DFT results

hybrid DFT (HSE06) predicts that CuCdAlS₃ (Cm, no. 8) has a HSE06 hole complexity factor of 6.5, a HSE06 hole effective mass along the lightest direction of 0.33 m_0, a HSE06 hole effective mass along the heaviest direction of 32.63 m_0, a min[E_VB1(k) − E_VB2(k)] for the top two valence bands near the VBM (HSE06) of 0.36 eV, an assured hole complexity factor calculated with the HSE06 hybrid functional of 4.3 and an assured DOS mass md* for holes from HSE06 of 1.99 m_0.
r2SCAN+rVV10 predicts that defect chalcopyrite HgIn₂Te₄(102) surface (I4̄, no. 82) has a surface energy per unit area of 0.5 J m⁻².
Meep, on r2SCAN+rVV10 predicts that Ho₂InTe (Fm3̄m, no. 225) has a wire-grid polarizer extinction ratio at 365 nm of 24.0 dB and a wire-grid transmission for the passed polarisation at 365 nm of 65 %.
hybrid DFT (HSE06) gives Ba3ZnTa2O9 (P-3m1) a computed Eg^dir of 5.17 eV.
DFT (r2SCAN) gives ScNb2O6 (P21/c) a calculated density of 5.05 g/cm^3, an energy above the convex hull of competing phases of 41 meV/atom and an atomisation energy per atom of 6.90 eV/atom.
r2SCAN+rVV10 gives HfSe2S (P21/m) a phonon mean free path at which the normalized cumulative κL reaches 0.5 (BTE with r2SCAN, T = 300 K) of 5.5 nm, an isotopically pure average lattice thermal conductivity at room temperature (r2SCAN, BTE) of 2.05 W m-1 K-1, a proportion of heat-carrying phonon scattering due to four-phonon interactions in an r2SCAN BTE calculation at room temperature of 23.0 % and a highest principal lattice thermal conductivity (LTC) at room temperature from an r2SCAN phonon BTE calculation of 3.65 W m-1 K-1.
HSEsol predicts that CuAu-ordered Ga2SbAs (P-4m2) (remark: without LO-TO splitting) has a highest phonon wavenumber at q = 0 (without LO–TO splitting) of 254 cm^-1.
r2SCAN+rVV10 gives Bi₄Sb₃Te (Pm, no. 6) a spin polarization P of the electric current (P < 0 for minority spin) of 0.00 %, an rms Fermi velocity of 8.28 10⁵ m/s, a minimum plasma frequency over all directions of 4.28 eV, a resistivity–mean free path product of 17.4 10⁻¹⁶ Ω m², a best-axis ρλ product of 12.6 10⁻¹⁶ Ω m² and a ρλ figure of merit along the least favorable axis of 23.8 10⁻¹⁶ Ω m².
DFT (r2SCAN) gives Zr₅S₂ (C2/c, no. 15) a G-modulus of 47 GPa and a Young's modulus (Y) of 124 GPa.
hybrid DFT (HSE06) gives AgCd₂GaTe₄ (I4̄2m, no. 121) a HSE06 Fermi surface complexity factor for electrons of 0.9, a minimum eigenvalue of the electron effective mass tensor at the HSE06 level of 0.10 m_0, an effective mass m* of electrons along the axis of largest mass from the HSE06 hybrid functional of 0.10 m_0, a smallest HSE06 direct gap between the first and second conduction bands near the band edge of 1.47 eV, an assured Fermi surface complexity factor for electrons from HSE06 of 0.9 and an assured electron density-of-states effective mass (HSE06) of 0.10 m_0.
DFT (r2SCAN) gives Zn₃BeTe₄ (I4̄2m, no. 121) a ΔHf of -0.5 eV/atom.
DFT (r2SCAN) gives Li4FeSbTe2O12 (P1) a calculated density of 5.39 g/cm^3, an energy above the convex hull of competing phases of 23 meV/atom and an atomisation energy per atom of 4.24 eV/atom.
r2SCAN+rVV10 gives W₅N₆(112̄0) surface (P6₃/mcm, no. 193) a work function Φ of 5.2 eV.
DFT (r2SCAN) predicts that Ba₃SrNb₂O₉ (P3̄m1, no. 164) (remark: without LO-TO splitting) has a highest phonon wavenumber at q = 0 (without LO–TO splitting) of 829 cm^-1.
hybrid DFT (HSE06) gives CuHg₂AlTe₄ (I4̄, no. 82) a cell volume per atom of 31 Å3/atom.
full matrix elements in PBEsol, on HSE06's bands predicts that Zn2GeSiAs4 (I-4) (carriers: electrons) has a μn computed using full matrix elements of 1800 cm² V⁻¹ s⁻¹.
HSE06 with spin-orbit coupling where it matters, at 300 K predicts that chalcopyrite-type ZnSnP₂ has an electron density-of-states effective mass (HSE06) of 0.11 m_0.
r2SCAN+rVV10 gives AgCd₂InSe₄(001) surface (Cm, no. 8) a surface energy per unit area of 0.5 J m⁻².
hybrid DFT (HSE06) predicts that ilmenite-type CaSnO₃ has a ΔHf of -2.3 eV/atom.
B3LYP predicts that MgZnS2 (P-4m2) has a low-frequency dielectric constant of 8.
r2SCAN+rVV10 gives Ga₈SbAs₇ (F4̄3m, no. 216) a G-modulus of 45 GPa and a Young's modulus (Y) of 112 GPa.
DFT (PBEsol) gives Sc₃CrC₃(010) surface (Cmcm, no. 63) (nonmagnetic calculation) a surface energy per unit area of 1.4 J m⁻².
r2SCAN+rVV10 predicts that SrAl₂S₄ (R3̄m, no. 166) has a G-modulus of 20 GPa and a Young's modulus (Y) of 52 GPa.
r2SCAN+rVV10 predicts that SmBi3S6 (P21/m) has a calculated density of 6.72 g/cm^3 and an energy above the convex hull of competing phases of 19 meV/atom.
Boltzmann equation in r2SCAN, with O's mass set to 4 predicts that double perovskite La₂MgGeO₆ (temperature: 300, mass of: O, mass: 4.0) has an off-diagonal share of the phonon thermal conductivity at room temperature from r2SCAN Boltzmann transport with one atomic species assigned a different mass of 5.01 %, a r2SCAN BTE 4ph share of heat-carrying phonon scattering at room temperature with mass substitution on one element of 19.9 %, a phonon mean free path at 50% cumulative lattice thermal conductivity at room temperature (BTE, r2SCAN, one element's mass changed) of 43.9 nm, a BTE-calculated LTC along the a axis at room temperature using r2SCAN with one element assigned a different mass of 6.14 W m-1 K-1, a phonon thermal conductivity along the b axis at room temperature from r²SCAN Boltzmann transport calculations with the mass of one atomic species modified of 6.14 W m-1 K-1 and a lattice thermal conductivity along the c axis at room temperature (BTE, r2SCAN, one element's mass modified) of 7.94 W m-1 K-1.
DFT (r2SCAN) gives Mn₆AlSi(112) surface (P4/mmm, no. 123) a surface energy per unit area of 1.8 J m⁻².
DFT (r2SCAN) predicts that YZr2N3 (I4/mmm) has a ΔHf of -1.9 eV/atom.
anisotropic Eliashberg theory in r2SCAN gives La₂Pt₄Al₃ (Cmce, no. 64) a r2SCAN superconducting critical temperature from the anisotropic Eliashberg equations of 2.1 K.
hybrid DFT (HSE06) predicts that SnV3O9 (Cc) (remark: without scattering by spins) has a phonon thermal conductivity along a at room temperature from the BTE with HSE06 force constants of 1.27 W m-1 K-1, a κph,b (300 K, HSE06 BTE) of 1.17 W m-1 K-1, a c-axis lattice thermal conductivity at room temperature from the Boltzmann transport equation with HSE06 of 1.16 W m-1 K-1, an average lattice thermal conductivity without isotope scattering at room temperature from the Boltzmann transport equation using HSE06 of 1.24 W m-1 K-1 and a BTE-calculated κ_latt in the direction of easiest heat flow at room temperature (DFT-HSE06) of 1.40 W m-1 K-1.
r2SCAN+U predicts that Nd₄Cu₂O₇(001) surface (C2/m, no. 12) has a surface energy per unit area of 0.9 J m⁻².
r2SCAN+rVV10, with independent particles gives LaPdSb (P6₃/mmc, no. 194) an optical constant k of the film at 193 nm of 1.95, a 193 nm refractive index (RI) of the film of 1.60 and a thickness needed to block 193 nm light to OD 3 of 55 nm.
r2SCAN+rVV10 predicts that SrCu₂GeS₄ (P3₂21, no. 154) has a lattice contribution to the thermal conductivity along a at room temperature (Boltzmann transport, r2SCAN functional) of 1.96 W m-1 K-1, a lattice contribution to the thermal conductivity along b at room temperature (Boltzmann transport, r2SCAN meta-GGA) of 1.96 W m-1 K-1, a κph ∥ c (300 K, BTE, r2SCAN) of 1.80 W m-1 K-1, a phonon mean free path at which the normalized cumulative κL reaches 0.5 (BTE with r2SCAN, T = 300 K) of 53.0 nm, an isotopically pure average lattice thermal conductivity at room temperature (r2SCAN, BTE) of 1.92 W m-1 K-1 and a proportion of heat-carrying phonon scattering due to four-phonon interactions in an r2SCAN BTE calculation at room temperature of 8.5 %.